Simulation summary

Sn2PtSeS5 (Cm) by r2SCAN+rVV10 => effective mass of electrons 0.57 m₀
MgPtCuGa (#216) by MACE-MPA-0 (machine-learned potential) => mean atomic volume 14.8 A^3/atom